trigonal TiSeTe in P3m1 / rev-vdW-DF2 / volume per atom: 25.0 A^3/atom
trigonal ZnHgMgTe3(11-20) in P3m1, 6.7 Å thick film / PBE+D3 (remark: doubtful: it includes the strain energy of another functional's geometry) / surface energy per unit area: 0.37 J m-2
CoAl4 in R-3m, (10-11) surface, 9.8 Å film / PBE / average nearest-neighbor distance: 2.523 angstrom / film thickness t from the outermost nuclear positions: 8.734 angstrom / min. internuclear distance: 2.368 angstrom
monoclinic MoWO6 in Pm, sheet, 2L / rev-vdW-DF2 / average nearest-neighbor distance: 1.787 angstrom / distance between the outermost atomic planes: 13.56 angstrom / mean interlayer spacing ⟨d⟩: 7.210 angstrom
HfWN2 in P-3m1 / SevenNet-0 (machine-learned potential) / volume per atom: 10.7 A^3/atom
Ge2SSe in P21/m, Sb substituting for Se, 25% Sb / rev-vdW-DF2 / lattice constant a: 4.194 angstrom / lattice parameter b: 3.823 angstrom / unit-cell edge length c: 11.28 angstrom / mean dopant-site bond length (CN = 3): 2.813 angstrom / lattice volume change on a per-atom basis: 1.248 %
As, (11-20) film, t ≈ 10 Å, outermost As atoms replaced with Sb / PBE (remark: doubtful) / E_vac − EF: 3.99 eV
ilmenite-type ZnGeO3 / PBE / calculated widest DOS gap near the Fermi level EF: 2.086 eV / calculated occupied-unoccupied gap: 2.086 eV